Q: What does r²SCAN give for S on N's site next to Si on B's site in BN in F-43m (charge 0, atom: N with 2 B at 1.42 Å and 1 Si at 1.64 Å, 1.6 Å from the defect)?
A: The ground-state Bader charge of N is -2.20 e and the shift in the QTAIM atomic charge of N from its value in the defect-free crystal is -0.01 e.

Task: estimate the r²SCAN result for one impact of a neutral 25 eV Xe atom on Mo(110), with half a layer of O in threefold hollows (2×1) (incident along the normal, on a line that passes 0.97 Å from Mo 0.1 Å below the top and 1.70 Å from Mo at the top, slab at 0 K) (remark: not checked against measurements; one trajectory, not a mean).
Answer: permanent energy change of the relaxed substrate and any sputtered or scattered species at rest, referenced to the unbombarded substrate and free projectile 0.58 eV